{"formula": "ordered Mg₂.₅Zn₀.₅Ga", "sg": "P6₃/mmc", "case": "Li_Zn, site fraction 1/6", "xc": "PBEsol", "remark": "doubtful", "energy of substitution [eV]": 0.0}
{"formula": "In3Al3NP5", "sg": "P3m1", "case": "Ga substituting for Al (site 1 of 3), 1 in 9", "xc": "PET-OMat-S (machine-learned potential)", "energy of substitution [eV]": 0.4}
{"formula": "Mg3CdZn2S6", "sg": "R3m", "case": "O substituting for S (site 5 of 6), 1 in 18", "xc": "r²SCAN", "energy of substitution [eV]": -0.9}
{"formula": "Ta₂O₅", "sg": "Cmmm", "case": "Re_Ta, site fraction 1/8", "xc": "r2SCAN+D3(BJ)", "energy of substitution [eV]": 5.8}